Calculated properties

Pb2O3 (space group R-3), electrons | r2SCAN + SOC | Seebeck coefficient at 300 K (doping 1e+18 per cm³) -539 μV/K | Seebeck coefficient at 300 K (doping 1e+19 per cm³) -342 μV/K | Seebeck coefficient at 300 K (doping 1e+20 per cm³) -158 μV/K | Seebeck coefficient at 300 K (doping 1e+21 per cm³) -40 μV/K